DFT results

With r²SCAN, we obtain for N substituting for the Ge atom at a dangling-bond site (three Ge back bonds) near the Al2O3/Ge(001) interface (0.5 Å into the Ge from interface 2, the lower (001) face of Ge against Al2O3) (remark: one site in one model; shallow levels aren't counted) a stable charge across the gap of Ge of 0.00 e.